Crystal	System	Functional	Remark	Result
breakdown of Mo(CO)₅ already adsorbed on molybdenum (110) into Mo(CO)₄* and CO*	-	harmonic transition-state theory on RPBE//rev-vdW-DF2	the barrier may be too low, as DFT didn't follow the whole path	log10 of the forward rate constant in s⁻¹ (200 °C) 11.3; log10 of the forward rate constant in s⁻¹ (300 °C) 11.6; log10 of the forward rate constant in s⁻¹ (400 °C) 11.8; log10 of the backward rate constant in s⁻¹ (300 °C, per site at unit coverages) 7.7
amorphous Ga$_{2}$O$_{3}$	O atom (bonded to 3 Ga; 2.70 Å from the defect) at interstitial H (charge -1; as H on metal; nearest metals Ga at 1.5 Å, Ga at 2.7 Å, Ga at 2.9 Å, Ga at 3.1 Å and Ga at 3.4 Å)	LAK on r2SCAN geometries	such values missed their lab check; a learned potential made the glass; usually not the lowest form at this charge	quadrupole coupling C_Q of ¹⁷O 3.62 MHz
ruthenium interstitial in amorphous WSi$_{2}$	relaxed from the largest voids, site-averaged	RPBE on r2SCAN geometries	the same calculation in r2SCAN missed its lab check; a learned potential made the glass; single hops understate the barrier to diffusion	barrier of the easiest single hop 1.12 eV; solution energy at the easiest hop's saddle (against bulk Ru) -0.14 eV
Cu adatom on free-standing monolayer 2H-MoSe$_{2}$	-	HSE06	such sites, shapes and spins missed their lab check	net spin moment (charge +1) 0.0 μB; distance from the Cu atom to its nearest neighbour, Se (charge +1) 2.36 Å; height of the Cu atom above the sheet's outer atomic plane (charge +1) 1.26 Å; Bader charge of the Cu atom (charge +1) 0.49 e; net spin moment (charge 0) 1 μB; distance from the Cu atom to its nearest neighbour, Se (charge 0) 2.39 Å